DFT results

We ran r2SCAN on an O atom (bonded to 2 In, 1 Ga and 1 Zn; 2.87 Å from the defect) at an O vacancy holding one H (charge +1; as H on metal; the missing O was bonded to 3 In; nearest metals In at 2.0 Å, In at 2.0 Å, In at 2.2 Å, Ga at 3.5 Å and Zn at 3.7 Å) in amorphous InGaZnO_x (In/Ga/Zn molar ratio 3/1/2) (remark: such values missed their lab check; a learned potential made the glass) and found that its ¹⁷O quadrupolar coupling constant C_Q is 2.83 MHz and its EFG asymmetry parameter η is 0.52.

When the gas-phase reaction GaF2Cl → GaF2 + Cl is calculated with PBE0-D3(BJ), the initial-state Ga-Cl bond length for the ligand that is lost is 2.085 Å, the total Mayer-Wiberg bond order to the leaving ligand is 1.05, the relaxed force constant of the cleaved bond, before cleavage is 290 N/m, the Bader charge of the leaving ligand in the reactant is -0.52 e and the non-ZPE-corrected dissociation energy to fragments in their unrelaxed geometries is 403 kJ mol⁻¹.